Task: estimate the r²SCAN+rVV10//rev-vdW-DF2 result for the reaction Ru(Me-amd)* → Ru(CH3NC(CH3)NCH2)* + H* on Al/Ru-terminated RuAl(110) (Me-amd: N,N'-dimethylacetamidinate) (remark: the same calculation in rev-vdW-DF2 missed its lab check; the slab's lower magnetic state isn't used).
Answer: forward barrier Ea,fwd, referenced to the adsorbed reactant 0.44 eV

Q: What does HSE06 on r²SCAN geometries give for InSb (F-43m) with Mg on 3.12% of the In sites (4.5×10²⁰ cm⁻³) (periodic array of neutral dopants, at the undoped r2SCAN+rVV10 lattice, no spin-orbit coupling) (remark: not checked against measurements)?
A: The Fermi level penetration into the valence band (rigid bands of the pure host, same hole density) is 0.203 eV and the g(EF) of the undoped host in the rigid-band model at equal hole concentration is 3.5e+21 per eV per cm³.

Q: What does LAK with a full core hole on r²SCAN geometries give for an O atom (neighbours In at 2.08 Å (which has 5 O), In at 2.09 Å (4 O), In at 2.18 Å (6 O); 2.61 Å from the defect) at an O vacancy (charge 0; the missing O was bonded to 3 In and 1 Zn; nearest metals In at 1.7 Å, Zn at 1.9 Å, In at 2.5 Å, In at 2.6 Å and In at 3.2 Å) in amorphous mixed oxide of indium, gallium and zinc in the atomic proportions 2:1:3 (broadening = 1 eV, energy calibrated to expt. ZnO peak) (remark: such values missed their lab check; a learned potential made the glass; includes a lasting rearrangement of the glass)?
A: The leading-edge position of the O K-edge XAS at σ_abs = 0.25 Mb is 530.67 eV, the E_centroid (O K-edge XAS, 528–548 eV) is 538.54 eV, the O K-edge XANES peak energy (peak 1 of 3) is 533.0 eV, the absorption peak position E_peak at the O K edge (peak 2 of 3) is 537.7 eV and the energy of the 3rd of 3 absorption maxima at the oxygen K edge is 539.4 eV.

Q: What does r²SCAN+rVV10 give for initially bare Si(111), with adatoms and rest atoms (2×2), after adsorbing 7.8 HBr per nm² (1.53 nm² cell) (remark: a rebuilt layer, which a real surface needn't reach)?
A: The q_Si from Bader analysis before modification, averaged over surface Si that will bond to 1 added H is 0.09 e, the ⟨d(Si–Si)⟩ of the intact back bonds before modification for surface Si bonded to 1 of the added H atoms is 2.386 Å and the mean bond distance from surface Si carrying 1 added H to its back-bonded Si neighbours, intact bonds, after modification is 2.348 Å.

Task: estimate the LAK on r²SCAN geometries result for F-43m AlAs with [C_Al] = 1.4×10²¹ cm⁻³ (6.25% of Al sites) (neutral dopants arranged periodically, fixed undoped r2SCAN cell, without spin-orbit interaction) (remark: not checked against measurements).
Answer: energy shift upon doping of the lowest majority-spin level of the split conduction band minimum -0.073 eV, spectral weight carried by the lowest component of the split majority-spin conduction band edge 90 %, energy change from undoped to doped crystal for the second-lowest majority-spin sublevel of the conduction band minimum 1.215 eV and majority-spin weight of the second-lowest level split from the CBM 8 %

Q: What does r²SCAN+rVV10 give for the etch step *Sn + *OH + HBr(g) → *Sn-Br + H2O(g) (HBr turning OH into H2O; once the site has reacted with 1 HBr) on bare SnO₂ rutile (110) (simulation box with 1.29 nm² in-plane area) (remark: sensitive to the slab's thickness)?
A: The outward surface dipole change per cell from before to after the step, with any gas-phase product removed is -0.27 e Å.

Q: What does DD-RSH-CAM give for Fe on Hf's site in monoclinic HfO2 [P21/c] (remark: this method missed its lab check on levels)?
A: The zero-phonon line energy E_ZPL for capture of a hole by the defect with charge -2 is 4.58 eV, the lattice reorganization energy λ (h⁺ capture, initial q = -2) is 1.08 eV, the mean phonon energy of the q → q + 1 hole-capture transition with q = -2 is 73 meV, the Huang–Rhys factor S (lower bound, hole capture, q = -2) is 14.8, the crossing-point barrier for nonradiative multiphonon hole capture by the center in charge state -2 is 2.81 eV and the Eem (radiative h⁺ capture, initial charge -2) is 3.49 eV.

Q: What does r²SCAN+rVV10 give for the polar Pca2₁ phase of ZrO₂ with 6.25 cat.% Ba and 12.5 cat.% Ta (stress-free, Zr₂₆Ta₄Ba₂O₆₄ SQS supercell, one configuration)?
A: The cell volume per cation is 34.49 Å^3 and the average anion off-centring along the polar direction, relative to the fluorite sites is 0.300 Å.

Task: estimate the DFT-r2SCAN result for an O atom (bonded to 4 Zn; 2.59 Å from the defect) at interstitial H (charge -1; as H on metal; nearest metals Zn at 1.8 Å, Ga at 1.8 Å, Zn at 2.2 Å, Zn at 2.5 Å and Zn at 2.7 Å) in amorphous mixed oxide of indium, gallium and zinc in the atomic proportions 1:1:4 (remark: not checked against measurements; a learned potential made the glass; usually not the lowest form at this charge; without the cell's charged background, about 0.2 eV higher per unit of positive charge; with the core hole its sign may differ).
Answer: initial-state O 1s binding energy relative to the average for oxygen in the defect-free film 0.56 eV and initial-state O 1s core-level binding energy shift relative to the same atom in the defect-free structure 0.08 eV

Task: estimate the DFT-HSE06 result for a substitutional Co impurity at the Si site in sinoite (Si₂N₂O) (total spin moment of 5 μB in the 0 charge state and 4 μB in the -1 charge state).
Answer: ΔQ (0/-1) 1.19 amu^½ Å and ΔR_max between charge states 0 and -1 0.14 Å

Q: What does DFT-HSE06 give for a substitutional Mn impurity at the Ga site adjacent to a N self-interstitial in GaN (ground-state configuration in each charge state) (remark: not checked against measurements)?
A: The relaxation volume for q = +1, EF at the VBM is 10.7 Å^3, the charge-state +1 relaxation volume, Fermi level pinned to the conduction band edge is 16.8 Å^3, the gradient of formation energy against tensile biaxial strain, (001) plane, charge +1, p-type limit (EF at VBM) is -301 meV/%, the strain derivative of the defect formation energy for uniaxial stress along [100] (tensile strain positive), charge state +1, EF at the VBM, minimum over defect orientations is -135 meV/% and the upper limit over orientations of the formation energy vs. tensile strain slope, uniaxial stress along [100], charge +1, Fermi energy at the valence band edge is -68 meV/%.

Q: What does r²SCAN on HSE06 geometries give for a substitutional Al impurity at the Hf site adjacent to a substitutional N impurity at the O site in ordered Hf₀.₅Zr₀.₅O₂ [Pc, monoclinic] (polar orthorhombic phase, Hf and Zr in alternate (001) planes, charge -1, spin 1/2, on the O site with 2 Hf and 1 Zr at a mean 2.11 Å, about C1 symmetry, nucleus: O with 2 Hf at 2.02 to 2.16 Å and 1 Zr at 2.16 Å, 2.69 Å from the atom with the most spin) (remark: this charge is never the stable one)?
A: The eQV_zz/h at the ¹⁷O nucleus is 1.41 MHz and the Voronoi atomic spin population ρ is 0.047 electrons.

Q: What does HSE06 on r²SCAN geometries give for an O atom (bonded to 3 Ga; 2.82 Å from the defect) at interstitial H (charge -1; as a hydroxyl; nearest metals Ga at 2.3 Å, Zn at 2.4 Å, Zn at 2.6 Å, Zn at 2.7 Å and Zn at 2.9 Å) in amorphous Ga-Zn-O with Ga:Zn = 1:1 (remark: such values missed their lab check; a learned potential made the glass; metals trap two of the electrons)?
A: The nuclear quadrupole coupling constant C_Q of ¹⁷O is 6.28 MHz.

Task: estimate the DFT-r2SCAN result for a substitutional Mn impurity at the B site in c-BP (remark: this charge state isn't settled).
Answer: manganese Bader net charge at a total defect charge of +1 0.78 e

Task: estimate the DFT-r2SCAN result for a substitutional Ti impurity at the Ga site adjacent to a substitutional Zn impurity at the Ga site in beta-Ga₂O₃ (ground-state configuration in each charge state) (remark: the supercell may bias an open shell's anisotropy; not checked against measurements).
Answer: lowest principal value of the defect elastic dipole, q = -1, Fermi energy at the valence-band maximum (expansion positive) 6.5 eV, intermediate principal value of the elastic dipole tensor (positive = expansive) for charge state -1, Fermi level at the VBM 7.3 eV and largest principal elastic dipole component, q = -1, Fermi level referenced to and set at the VBM (positive sign for lattice dilation) 8.5 eV

Q: What does DFT-HSE06 give for a substitutional Co impurity at the La site in hexagonal La₂O₃ [P3̄m1, trigonal] (charge +2, spin 3, about Cs symmetry, nucleus: O with 1 Co at 1.79 Å and 3 La at 2.60 to 2.77 Å, 1.79 Å from the atom with the most spin, mean of 2 alike) (remark: a lower, rearranged state exists)?
A: The l = 1 component of the spin population in the atom's PAW sphere is 0.401 electrons.

Task: estimate the harmonic transition-state theory on RPBE//rev-vdW-DF2 result for HCOOH(ads) → COOH(ads) + H(ads) on MeCp-covered Ru(0001) (1.9 MeCp/nm²) (slab area 1.59 × 10⁻¹⁴ cm² per cell) (remark: any barrier to entering the layer is left out).
Answer: log10(reaction probability per collision from the gas) at 300 °C, site blocking by the layer ignored -7.9

Task: estimate the PBEsol on HSE06 geometries result for a substitutional C impurity at the N site adjacent to a substitutional Ti impurity at the Al site in AlN (charge +1, spin 1/2, about C3v symmetry, nucleus: N with 1 Ti at 1.92 Å and 3 Al at 1.92 to 1.93 Å, 3.15 Å from the atom with the most spin, mean of 3 alike).
Answer: a_iso(¹⁴N) -0.49 MHz, nitrogen-14 anisotropic hyperfine parameter (A∥ − a)/2 0.07 MHz, quadrupolar coupling constant CQ for nitrogen-14 -0.50 MHz and Voronoi atomic spin population ρ -0.003 electrons

Q: What does DFT-PBEsol give for Au at the Σ17 (530)[001] symmetric tilt boundary in bcc Mo (solute coverage of one atom per 0.87 nm²) (remark: the same calculation in r2SCAN missed its lab check)?
A: The E_seg,min (from a bulk Mo substitutional site, negative if bound) is -1.04 eV.

Task: estimate the result of a mean-field microkinetic model on optB88-vdW//rev-vdW-DF2 (worse than guessing on published processes) for thermal Ir ALD on Ir(211) (Ir(hfac)(CO)₂/purge/HCOOH/purge) (doses: 10 Pa for 2 s then 100 Pa for 10 s, with 5 s purges, hfac: hexafluoroacetylacetonate) (remark: this model missed its lab check; every site acts as a step edge in the model; the precursor already loosens a ligand as it lands; the model has no sink for the precursor's carbon, so any that stays limits growth; self-limited growth, with solid C favoured).
Answer: net areal density of Ir atoms added per cycle at 200 °C 0.61 atoms/nm² and net areal density of Ir atoms added per cycle at 300 °C 1.6 atoms/nm²

Task: estimate the LDA + Kubo-Greenwood on PBEsol geometries result for randomly placed In atoms on Si sites in CoSi2 [Fm-3m] (2.9 per 100 lattice sites, or 4% of the Si sites, atoms at rest, averaged over directions).
Answer: residual resistivity ρ0 10.4 μΩ·cm and specific residual resistivity of the defects ρ0/c 3.6 μΩ cm per % of sites

Q: What does DFT-HSE06 give for Cl on Se's site beside a vacancy of Se in the same plane in free-standing monolayer 2H-MoSe2 (remark: not checked against measurements)?
A: The uncharged-defect formation energy (μ from Cl₂ gas and solid Se) is 3.29 eV.

Q: What does r²SCAN+rVV10 give for EtOH adsorbed on bare diamond(100), with symmetric dimers (2×1) (molecularly adsorbed at 0.99 per nm²) (remark: this method missed its lab check; a lower magnetic state wasn't used; at best metastable, as a reacted form is lower in r2SCAN+rVV10)?
A: The E_slab+ads − E_slab − E_ads,free is -0.42 eV.

Task: estimate the ωB97M-V/C-PCM//B3LYP-D4 with no outer waters and a literature proton hydration energy result for the reaction [Sn(C₂H₆O₇P₂)(OH)(H₂O)]⁻(aq) ⇌ [Sn(C₂H₄O₇P₂)(H₂O)₂]²⁻(aq) + H⁺(aq) (ligand, in any protonation state: 1-hydroxyethane-1,1-diphosphonate) (remark: the same calculation in ωB97M-V/SMD missed its lab check).
Answer: acidity constant pK_a at 25 °C 10.6